First-principles data

compound  symmetry  system  theory  calculated minimum vertical band gap [eV]
triclinic C$_6$H$_{16}$O$_{14}$  P$\bar{1}$  under 0.5 GPa  GW (G0W0 from HSE06)  8.876
orthorhombic YAlGeO$_5$  Pbam  (010) in-plane biaxial strain of +4.5%  r²SCAN  4.409